DFT results

PBE+D4 run on trigonal Te (P3121), (0001) biaxial strain, ε = -2.4% finished: lowest Γ-point phonon frequency excluding acoustic modes (imaginary reported as negative) = 79.96 cm⁻¹
GGA-PBEsol run on Ru4PdNi3Si4 (Pm), uniaxial [010] strain of -1% finished: electronic DOS in a window of about ±0.4 eV centered on the Fermi energy = 0.715 states/eV per atom, E(ε) − E(0) = 1.042 meV per atom, longitudinal stress in uniaxial tension (+) or compression (−) = -2.627 GPa
r²SCAN run on Sn2PbSi (P-4m2) finished: lowest Γ-point phonon frequency excluding acoustic modes (imaginary reported as negative) = 38.16 cm⁻¹
GGA-PBEsol run on GaAlO3 (R3c), (10-10) biaxial strain, ε = -0.75% finished: unit-cell edge length c = 13.10 Å, ρ_calc = 5.324 g/cm³, mean NN distance = 1.877 Å, minimum first-shell coordination distance d_min of Al = 1.864 Å, maximum first-shell Al–neighbour separation r_max = 1.972 Å, ε⊥ (normal to the (10-10) plane) = 0.536 %
GGA-PBEsol run on RuO2 (Pa-3) finished: ΔHf = -1.11 eV/atom [measured: RuO2 (P42/mnm): formation enthalpy -72.8 kcal/mol (298 K)]
GGA-PBE run on Pb5C3Ge2 (R3m), pressure: 1 GPa finished: relative change in volume ΔV/V0 = -2.236 %
r2SCANh run on Ga4PN3 (P-43m), pressure: 5 GPa finished: calculated lowest direct bandgap = 0.671 eV
GGA-PBEsol run on Zn2SSe (P-4m2), +3% biaxial strain parallel to (001), zero out-of-plane strain finished: E(ε) − E(0) = 16.74 meV per atom, half-trace of the in-plane stress tensor (compression negative) = 4.064 GPa
PET-OMAD-S (machine-learned potential) run on W2MoO9 (Cmmm), -1.2% uniaxial strain along [010] finished: E(ε) − E(0) = 2.357 meV per atom, longitudinal stress in uniaxial tension (+) or compression (−) = -4.166 GPa
GGA-PBE run on TiTaAl4 (Amm2), (010) biaxial strain, ε = -2% finished: lattice parameter a = 3.922 Å, b lattice parameter = 3.987 Å, unit-cell edge length c = 12.00 Å, ρ_calc = 5.957 g/cm³, mean NN distance = 2.708 Å, minimum first-shell coordination distance d_min of Ta = 2.724 Å
HSE06@PBE run on PbZnSe2 (P3m1) finished: calculated bandgap = 1.08 eV
GGA-PBEsol run on hexagonal close-packed Al finished: second-order elastic constant C13 = 56.02 GPa, second-order elastic constant C33 = 123.0 GPa, second-order elastic constant C44 = 14.27 GPa, Poisson's ratio (Voigt–Reuss–Hill average) = 0.369, longitudinal wave speed cL in a polycrystal = 6.329 km/s, polycrystalline transverse sound velocity = 2.883 km/s [measured: Al (Fm-3m): Poisson's ratio 0.345 (isotropic), longitudinal speed of sound 6.42 km/s (298 K), transverse speed of sound 3.1 km/s (torsion wave in bar)]
GGA-PBEsol run on CdZn3Te4 (Cm), (001) biaxial strain, ε = -0.75% finished: calculated bandgap = 0.97 eV
r²SCAN run on VSeO4 (P21/c), without spin polarization finished: volume = 12.7 Å³/atom
DFT-LDA run on NiSi2 (Fm-3m) finished: lowest Γ-point phonon frequency excluding acoustic modes (imaginary reported as negative) = 319.2 cm⁻¹
PET-OMAD-S (machine-learned potential) run on ZnIn2SnO6 (P-6m2), pressure: 4.5 GPa finished: volume = 12.3 Å³/atom